With mBEEF, we obtain for Ir substituting for S (site 2 of 3) in TiS3 (P21/m) (1 in 24) (remark: doubtful: it includes the strain energy of another functional's geometry) a substitutional energy of 3.41 eV.
Calculations on Cd substituting for Ag in Ag3AuSe2 (R32) (1 in 12) with PBEsol+D3 (remark: doubtful: it includes the strain energy of another functional's geometry) yield a substitutional energy of -0.29 eV.
Calculations on the Hg_{Al} defect in AlCuRh2 (P4/mmm) (1 in 8) with HSE06 (remark: doubtful: it includes the strain energy of another functional's geometry) yield a substitutional energy of 3.41 eV.
Calculations on Ni substituting for Pt (site 1 of 5) in VPt14Zn (P4/mmm) (1 in 28) with PBEsol yield a substitutional energy of -0.29 eV.
Calculations on the Pb_{Sc} defect in wolframite-type scandium tantalate (1 in 4) with AM05 (remark: doubtful: it includes the strain energy of another functional's geometry) yield a substitutional energy of 7.29 eV.
Calculations on Mn substituting for W in TaWMo3N5 (P3m1) (1 in 4) with r2SCAN (remark: doubtful) yield a substitutional energy of -1.29 eV.
With PET-MAD-S 1.6 (machine-learned potential), we obtain for the Pd_{Ru} defect in Al5Rh4Ru (P4/mmm) (1 in 4) a substitutional energy of -0.48 eV.
Calculations on the Fe_{Pt} defect in sudovikovite (platinum diselenide) (1 in 9) with rSCAN (remark: doubtful: it includes the strain energy of another functional's geometry) yield a substitutional energy of 0.79 eV.
Calculations on the Sn_{Cr} defect (8-fold site) in Cr4Te8V (P-3m1) (1 in 8) with PET-OMat-S (machine-learned potential) yield a substitutional energy of 0.34 eV.
With HSE06, we obtain for the Ca_{Rh} defect in RhTi2 (I4/mmm) (1 in 9) a substitutional energy of 5.64 eV.
Calculations on Cu substituting for Pd in BaPdGa6 (P4/mmm) (1 in 4) with r2SCAN yield a substitutional energy of 1.14 eV.
With HSE06, we obtain for the O_{N} defect in As3H4MnNS6 (R3) (1 in 4) (remark: doubtful: it includes the strain energy of another functional's geometry) a substitutional energy of 2.72 eV.
Calculations on the Bi_{As} defect in ordered CoAs0.25Sb0.75 (Pmm2) (1 in 4) with LDA (remark: doubtful: it includes the strain energy of another functional's geometry) yield a substitutional energy of 0.87 eV.
With PET-OMat-S (machine-learned potential), we obtain for Sb substituting for Sn in MgCo2Sn (P4/mmm) (1 in 8) a substitutional energy of 0.04 eV.
Calculations on Cd substituting for Ga (site 2 of 3) in Ag3Ga2AlSe6 (I-4) (1 in 4) with PBEsol yield a substitutional energy of 0.94 eV.
Calculations on the Hg_{Zn} defect in Hf2Rh4ScZn (R-3m) (1 in 4) with AM05 (remark: doubtful: it includes the strain energy of another functional's geometry) yield a substitutional energy of 0.75 eV.
Calculations on the Cr_{Si} defect (site 1 of 2) in silicon diselenide (P2_1/c) (1 in 8) with MACE-MPA-0+D3(BJ) (machine-learned potential) yield a substitutional energy of 0.84 eV.
With HSE06, we obtain for the Sn_{As} defect (site 1 of 2) in As2Ga5N2Sb (R3m) (1 in 8) (remark: doubtful: it includes the strain energy of another functional's geometry) a substitutional energy of 2.01 eV.
Calculations on the Br_{O} defect in delafossite cuprous aluminate (R-3m) (1 in 14) with HSE06 (remark: doubtful: it includes the strain energy of another functional's geometry) yield a substitutional energy of 7.01 eV.
With r2SCAN, we obtain for the Si_{C} defect in CN2O2Yb2 (P-3m1) (1 in 4) a substitutional energy of 1.91 eV.
Calculations on the Br_{O} defect in rock-salt quicklime (Fm-3m) (1 in 16) with PBEsol yield a substitutional energy of 5.62 eV.
Calculations on Ga substituting for In in Mg4Ag3In (P4/mmm) (1 in 4) with OFR2 (remark: doubtful: it includes the strain energy of another functional's geometry) yield a substitutional energy of -0.05 eV.
With HSE06, we obtain for Ti substituting for Sc (next to 1 Co, 4 Rh, 6 Sc and 3 Zn) in Sc4Rh2CoZn (R-3m) (1 in 16) a substitutional energy of 0.42 eV.
Calculations on the Ga_{In} defect in InSn (P-6m2) (1 in 18) with r2SCAN yield a substitutional energy of 0.26 eV.